{"formula": "In2Te3 (indium(III) telluride)", "sg": "I-4, #82", "xc": "r²SCAN+rVV10", "ρ_calc [g cm⁻³]": 5.29, "energy relative to competing phases [meV per atom]": 19, "E_coh [eV per atom]": 2.96, "DOS at E_F [per eV per atom]": 0.00, "lab value": "In2Te3 (F-43m): density = 5.8 g/cm³, cohesive energy = 2.72 eV per atom (heats of formation)"}
{"formula": "CoMn2F6", "sg": "P42/mnm, #136", "xc": "r²SCAN+U", "net magnetic moment μ [μB per atom]": 0.0}